When Y3Fe (space group Cmcm) is calculated with r²SCAN with spin–orbit coupling, the Fe orbital moment for magnetization along the b axis is 0.051 μ_B.

When orthorhombic Mg14NiMnO16 (space group Pmmm) is calculated with r2SCAN, the minimum magnon velocity v_min is 0.91 km s⁻¹.

When holes in Sb4Se3 (space group R-3m) is calculated with r²SCAN with spin–orbit coupling (remark: The undoped crystal's own electrons and holes change the coefficient by 10 μV/K or more up to 10²⁰ per cm³ at 300 K, up to 10²⁰ at 600 K and up to 10²⁰ at 900 K, and the second set's often at heavier doping and lower temperature too. Those values, of which some even have their sign reversed, hang on the overlap, and on giving electrons and holes the same relaxation time. r2SCAN can close a real gap. HSE06 gives these bands no gap), the (S²σ/τ)_max at T = 300 K is 2.7 ×10¹⁰ W/(m K² s), the (S²σ/τ)_max at T = 600 K is 1.3 ×10¹⁰ W/(m K² s) and the (S²σ/τ)_max at T = 900 K is 0.63 ×10¹⁰ W/(m K² s).

When the 197Au Mössbauer spectrum of tetragonal SrCuAuSi2 (space group I-4m2) is calculated with r2SCAN, the Au quadrupole splitting is -0.37 mm/s, the zz component of the Au electric-field-gradient tensor in its principal axis system is -3.51 ×10²¹ V/m² and the ηQ(Au) is 0.00.